Relaxed structures from a DFT study of the aqueous cleavage of the Si-O bond of Si(OH)2F-OH by HF with H3PO4; 3 further explicit waters, its parts already together

They can include metastable forms and fragments. Learned potentials proposed many of the starting structures.

The reactants' complex (2 F, 13 H, 10 O, 1 P and 1 Si atoms, singlet), relaxed in B3LYP-D4 in a continuum of water:
27
pbc="F F F"
O -2.085 0.593 0.618
Si -2.352 -0.634 -0.41
O -1.508 -0.553 -1.781
F -3.889 -0.648 -0.883
O -2.104 -1.973 0.497
F -1.556 2.913 -0.455
O 2.901 1.637 -1.871
P 1.538 1.393 -1.088
O 1.988 1.413 0.424
O 1.058 0.016 -1.49
O 0.581 2.522 -1.398
O 1.844 -2.056 -0.287
O 0.208 0.587 2.164
O 0.412 -2.103 1.724
H -1.956 1.502 0.236
H -0.535 -0.333 -1.721
H 1.22 -2.113 0.599
H -0.598 2.731 -0.866
H 3.282 2.527 -1.772
H -0.681 0.639 1.739
H -0.504 -2.196 1.378
H -2.343 -2.843 0.139
H 1.667 -2.835 -0.843
H 1.291 1.136 1.101
H 0.14 1.058 3.009
H 0.437 -1.17 2.052
H 1.547 -1.211 -0.815

The products' complex (2 F, 13 H, 10 O, 1 P and 1 Si atoms, singlet), relaxed in B3LYP-D4 in a continuum of water:
27
pbc="F F F"
O -0.767 2.77 -1.057
Si 0.392 2.022 -1.868
O 1.452 1.173 -1
F 1.134 3.146 -2.732
O 2.147 1.905 1.352
F -0.192 1.007 -2.96
O 1.232 -1.438 -0.55
P -0.064 -1.779 0.288
O -1.256 -1.026 -0.194
O 0.25 -1.565 1.81
O -0.163 -3.335 0.214
O -1.968 1.338 0.789
O -0.488 -4.407 -2.118
O -0.044 0.899 2.632
H -1.279 2.277 -0.346
H 1.751 1.508 -0.079
H 2.211 2.868 1.454
H -0.295 -3.733 -0.713
H 1.338 -0.469 -0.771
H -0.252 1.033 3.569
H 0.142 -0.621 2.159
H -1.825 0.417 0.434
H -2.921 1.439 0.934
H -1.299 -4.09 -2.549
H 0.228 -4.157 -2.725
H 1.378 1.629 1.91
H -0.839 1.189 2.116

An intermediate (2 F, 13 H, 10 O, 1 P and 1 Si atoms, singlet), relaxed in B3LYP-D4 in a continuum of water:
27
pbc="F F F"
O -1.333 2.908 -2.231
Si -0.128 2.165 -1.357
O 0.835 0.97 -2.073
F 0.969 3.378 -1.83
O 0.119 2.533 0.272
F -1.195 0.915 -0.846
O -0.377 1.157 2.36
P 0.256 -0.264 2.519
O -0.862 -1.337 2.401
O 0.613 -0.411 4.054
O 1.432 -0.47 1.62
O -1.929 -1.502 0.122
O -0.157 -3.125 -1.283
O 1.512 -1.149 -0.817
H -2.187 2.454 -2.195
H 1.62 1.318 -2.524
H -1.313 -1.423 1.462
H 0.755 3.246 0.439
H -0.164 1.679 1.502
H 1.446 -0.904 0.183
H 1.328 0.17 4.366
H -1.713 -0.633 -0.278
H -1.399 -2.149 -0.396
H -0.322 -3.313 -2.222
H 0.101 -3.974 -0.888
H 1.21 -0.324 -1.35
H 0.883 -1.914 -1.01

The reactants' complex (2 F, 13 H, 10 O, 1 P and 1 Si atoms, singlet), relaxed in B3LYP-D4 in a continuum of water:
27
pbc="F F F"
O -1.253 -1.073 1.421
Si 0.093 -1.999 1.519
O 0.124 -2.974 0.225
F -0.032 -2.956 2.8
O 1.433 -1.124 1.763
F -1.386 1.152 2.779
O -2.321 -0.651 -0.944
P -1.235 -0.396 -2.05
O -0.001 -1.207 -1.827
O -0.984 1.134 -2.2
O -1.989 -0.681 -3.406
O 0.308 2.631 1.99
O 2.185 -0.095 -0.624
O 0.788 2.182 -0.624
H -1.318 -0.239 1.957
H -2.317 -1.591 -3.515
H 1.828 -0.701 0.956
H -0.632 1.799 2.434
H -1.96 -0.815 -0.019
H 0.075 -2.498 -0.641
H -0.304 1.561 -1.571
H 1.146 2.459 2.449
H 0.49 2.475 1.022
H 1.526 -0.539 -1.211
H 3.059 -0.258 -1.012
H 1.466 1.453 -0.629
H 1.212 2.95 -1.041

An intermediate (2 F, 13 H, 10 O, 1 P and 1 Si atoms, singlet), relaxed in B3LYP-D4 in a continuum of water:
27
pbc="F F F"
O -1.426 2.484 -2.531
Si -0.608 1.728 -1.307
O 0.675 0.621 -1.662
F 0.543 2.958 -1.288
O -0.958 1.949 0.323
F -1.68 0.391 -1.334
O -0.51 0.248 2.258
P 0.502 -0.938 2.089
O -0.126 -1.968 1.094
O 0.422 -1.693 3.481
O 1.885 -0.549 1.718
O 2.83 0.792 -0.408
O -2.517 -1.532 0.402
O 0.448 -1.912 -1.646
H -2.217 2.018 -2.84
H 1.611 0.78 -1.209
H 2.525 0.34 0.424
H -0.55 2.746 0.698
H -0.663 0.863 1.47
H 0.525 -0.401 -1.695
H 0.915 -1.274 4.209
H 3.08 1.692 -0.145
H -2.342 -0.827 -0.259
H -1.133 -1.847 0.87
H -2.903 -2.269 -0.099
H 1.287 -2.307 -1.931
H 0.384 -2.092 -0.684

An intermediate (2 F, 13 H, 10 O, 1 P and 1 Si atoms, singlet), relaxed in B3LYP-D4 in a continuum of water:
27
pbc="F F F"
O 0.985 -0.074 -1.857
Si 1.355 1.554 -1.757
O 2.897 2.096 -1.522
F 0.083 2.562 -1.618
O 1.269 1.408 0.098
F 1.397 1.749 -3.428
O 0.636 -1.629 2.176
P -0.523 -1.272 1.176
O -0.814 0.199 1.114
O -1.684 -2.16 1.691
O -0.129 -1.82 -0.246
O 2.837 -0.272 1.469
O -3.905 -1.676 0.554
O -3.031 0.68 -0.487
H 0.916 -0.417 -2.762
H 3.38 2.307 -2.335
H 0.403 1.061 0.481
H 0.304 -1.143 -0.856
H 1.499 -1.159 1.973
H 1.974 0.861 0.545
H -2.609 -1.987 1.25
H 3.467 -0.804 0.954
H 3.358 0.118 2.191
H -4.62 -1.535 1.194
H -3.728 -0.784 0.149
H -3.5 1.482 -0.213
H -2.218 0.653 0.068
